Computed values

crystal	method	remark	upper-terrace diffusion barrier (hopping) [eV]	diffusion barrier for hopping along the lower step edge [eV]	step-descent barrier by hopping, from the upper step edge [eV]	Schwoebel barrier for hopping over the step edge (descent saddle less terrace saddle) [eV]	descent saddle-point energy for the exchange mechanism, relative to the upper-edge adsorption site [eV]	Ehrlich–Schwöbel barrier via atomic exchange (saddle-point energy at the step minus that on the terrace) [eV]
single tungsten adatom at an A-type step, with its square microfacet, on Os(0001)	RPBE	the same calculation in r2SCAN+rVV10 missed its lab check on barriers	0.718	1.465	1.223	0.477	0.985	0.239